{"compound": "Hg2CdTe3", "space_group": "Imm2", "method": "r2SCAN with independent particles and HSE06's gap, where absorption reaches 1 per μm", "photon energy at which absorption reaches 1 per μm [eV]": 0.62}
{"compound": "LiNbO2", "space_group": "P63/mmc", "system": "gap: HSE06, wavelength: 800, thickness: 500", "method": "r2SCAN with independent particles and HSE06's gap, where absorption reaches 1 per μm", "photon energy at which absorption reaches 1 per μm [eV]": 2.44}
{"compound": "Mg2MnWO6", "space_group": "R3", "method": "r2SCAN+U with independent particles and r2SCAN+U's gap, where absorption reaches 1 per μm", "remark": "by direct transitions alone, 0.06 eV above the indirect gap", "photon energy at which absorption reaches 1 per μm [eV]": 2.49}
{"compound": "tetradymite-type Sb2Te2Se", "space_group": "R-3m", "method": "an independent-particle absorption spectrum (r2SCAN, shifted to G0W0's gap)", "remark": "0.37 eV above the gap", "photon energy at which absorption reaches 1 per μm [eV]": 0.75}
{"compound": "Mg4Te3Se", "space_group": "Pmn21", "system": "gap: G0W0, wavelength: 589, thickness: 30", "method": "r2SCAN with independent particles and G0W0's gap, where absorption reaches 1 per μm", "photon energy at which absorption reaches 1 per μm [eV]": 4.22}
{"compound": "MgNi4O8", "space_group": "R-3m", "system": "gap: HSE06, wavelength: 589, thickness: 500", "method": "r2SCAN+U with independent particles and HSE06's gap, where absorption reaches 1 per μm", "remark": "0.57 eV above the gap", "photon energy at which absorption reaches 1 per μm [eV]": 2.51}
{"compound": "SrBi4Ti4O15", "space_group": "I4/mmm", "method": "r2SCAN with independent particles and HSE06's gap, where absorption reaches 1 per μm", "remark": "by direct transitions alone, 1.02 eV above the indirect gap", "photon energy at which absorption reaches 1 per μm [eV]": 3.93}
{"compound": "Mg3SeS2", "space_group": "P-3m1", "method": "an independent-particle absorption spectrum (r2SCAN+rVV10, shifted to G0W0's gap)", "remark": "by direct transitions alone, 0.89 eV above the indirect gap", "photon energy at which absorption reaches 1 per μm [eV]": 4.84}
{"compound": "In2Ga3As3S3", "space_group": "Pmm2", "system": "gap: own, wavelength: 589, thickness: 500", "method": "r2SCAN+rVV10 with independent particles and r2SCAN+rVV10's gap, where absorption reaches 1 per μm", "remark": "0.31 eV above the gap", "photon energy at which absorption reaches 1 per μm [eV]": 1.57}
{"compound": "AgIn3Sb2Te2", "space_group": "P-4m2", "method": "r2SCAN with independent particles and HSE06's gap, where absorption reaches 1 per μm", "photon energy at which absorption reaches 1 per μm [eV]": 0.70}
{"compound": "InS", "space_group": "P3m1", "method": "r2SCAN with independent particles and HSE06's gap, where absorption reaches 1 per μm", "remark": "by direct transitions alone, 1.18 eV above the indirect gap", "photon energy at which absorption reaches 1 per μm [eV]": 2.16}
{"compound": "Sr2B2O5", "space_group": "P21/c", "system": "gap: HSE06, wavelength: 589, thickness: 500", "method": "r2SCAN with independent particles and HSE06's gap, where absorption reaches 1 per μm", "remark": "0.72 eV above the gap", "photon energy at which absorption reaches 1 per μm [eV]": 6.82}
{"compound": "Fe9O10", "space_group": "P-1", "system": "gap: own, wavelength: 700, thickness: 200", "method": "r2SCAN+U with independent particles and r2SCAN+U's gap, where absorption reaches 1 per μm", "remark": "by direct transitions alone, 0.13 eV above the indirect gap", "photon energy at which absorption reaches 1 per μm [eV]": 1.30}
{"compound": "Ge2TeSe2", "space_group": "Cc", "system": "gap: HSE06, wavelength: 589, thickness: 500", "method": "r2SCAN+rVV10 with independent particles and HSE06's gap, where absorption reaches 1 per μm", "remark": "by direct transitions alone, 0.17 eV above the indirect gap", "photon energy at which absorption reaches 1 per μm [eV]": 1.86}
{"compound": "orthorhombic LaScO3", "system": "gap: HSE06, wavelength: 589, thickness: 500", "method": "r2SCAN with independent particles and HSE06's gap, where absorption reaches 1 per μm", "photon energy at which absorption reaches 1 per μm [eV]": 6.05}
{"compound": "Ag2WO4", "space_group": "Pnnm", "system": "gap: HSE06, wavelength: 589, thickness: 500", "method": "r2SCAN with independent particles and HSE06's gap, where absorption reaches 1 per μm", "remark": "0.49 eV above the gap", "photon energy at which absorption reaches 1 per μm [eV]": 3.82}
{"compound": "RbInW2O8", "space_group": "P-3m1", "method": "r2SCAN with independent particles and HSE06's gap, where absorption reaches 1 per μm", "remark": "by direct transitions alone, 0.15 eV above the indirect gap", "photon energy at which absorption reaches 1 per μm [eV]": 6.49}
{"compound": "Ca(N3)2", "space_group": "Fddd", "method": "r2SCAN with independent particles and HSE06's gap, where absorption reaches 1 per μm", "remark": "0.54 eV above the gap", "photon energy at which absorption reaches 1 per μm [eV]": 5.31}
{"compound": "Ba2Cr2Ti4O13", "space_group": "C2/m", "method": "r2SCAN+U with independent particles and r2SCAN+U's gap, where absorption reaches 1 per μm", "remark": "0.34 eV above the gap", "photon energy at which absorption reaches 1 per μm [eV]": 2.79}
{"compound": "monoclinic CuMnO2", "system": "gap: HSE06, wavelength: 589, thickness: 100", "method": "r2SCAN+U with independent particles and HSE06's gap, where absorption reaches 1 per μm", "remark": "by direct transitions alone, 0.44 eV above the indirect gap", "photon energy at which absorption reaches 1 per μm [eV]": 2.47}
{"compound": "MgGa2SnN4", "space_group": "I-42m", "system": "gap: HSE06, wavelength: 532, thickness: 500", "method": "r2SCAN with independent particles and HSE06's gap, where absorption reaches 1 per μm", "photon energy at which absorption reaches 1 per μm [eV]": 2.46}
{"compound": "rock-salt CaO", "space_group": "Fm-3m", "method": "r2SCAN with independent particles and HSE06's gap, where absorption reaches 1 per μm", "remark": "by direct transitions alone, 0.42 eV above the indirect gap", "photon energy at which absorption reaches 1 per μm [eV]": 5.73}
{"compound": "smirnite (Bi2O2(TeO3))", "system": "gap: HSE06, wavelength: 633, thickness: 500", "method": "r2SCAN with independent particles and HSE06's gap, where absorption reaches 1 per μm", "photon energy at which absorption reaches 1 per μm [eV]": 3.77}
{"compound": "ZnInGaSe4", "space_group": "I-4", "system": "gap: own, wavelength: 589, thickness: 500", "method": "r2SCAN with independent particles and r2SCANh's gap, where absorption reaches 1 per μm", "photon energy at which absorption reaches 1 per μm [eV]": 2.37}
{"compound": "Ti2O3", "space_group": "C2/c", "method": "r2SCAN+U with independent particles and r2SCAN+U's gap, where absorption reaches 1 per μm", "remark": "by direct transitions alone, 0.10 eV above the indirect gap", "photon energy at which absorption reaches 1 per μm [eV]": 0.96}
{"compound": "TiSn2O4", "space_group": "P42/mbc", "system": "gap: own, wavelength: 589, thickness: 500", "method": "r2SCAN with independent particles and r2SCANh's gap, where absorption reaches 1 per μm", "remark": "by direct transitions alone, 0.06 eV above the indirect gap", "photon energy at which absorption reaches 1 per μm [eV]": 1.92}
{"compound": "BaSb2O6", "space_group": "P-31m", "system": "gap: HSE06, wavelength: 589, thickness: 500", "method": "r2SCAN with independent particles and HSE06's gap, where absorption reaches 1 per μm", "remark": "by direct transitions alone, 0.50 eV above the indirect gap", "photon energy at which absorption reaches 1 per μm [eV]": 5.44}
{"compound": "NiAs2O4", "space_group": "P42/mbc", "method": "r2SCAN+U with independent particles and r2SCAN+U's gap, where absorption reaches 1 per μm", "remark": "by direct transitions alone, 0.37 eV above the indirect gap", "photon energy at which absorption reaches 1 per μm [eV]": 3.54}
{"compound": "Cu2GaAlSe4", "space_group": "I-4", "method": "r2SCAN with independent particles and HSE06's gap, where absorption reaches 1 per μm", "photon energy at which absorption reaches 1 per μm [eV]": 1.89}
{"compound": "TiNb3O6", "space_group": "R-3", "system": "gap: HSE06, wavelength: 589, thickness: 500", "method": "r2SCAN with independent particles and HSE06's gap, where absorption reaches 1 per μm", "remark": "by direct transitions alone, 0.17 eV above the indirect gap", "photon energy at which absorption reaches 1 per μm [eV]": 1.54}
{"compound": "Pb4La2O7", "space_group": "P-1", "method": "r2SCAN with independent particles and HSE06's gap, where absorption reaches 1 per μm", "remark": "by direct transitions alone, 0.11 eV above the indirect gap", "photon energy at which absorption reaches 1 per μm [eV]": 3.52}
{"compound": "Cd3Te2Se", "space_group": "Cc", "method": "r2SCAN with independent particles and HSE06's gap, where absorption reaches 1 per μm", "photon energy at which absorption reaches 1 per μm [eV]": 1.52}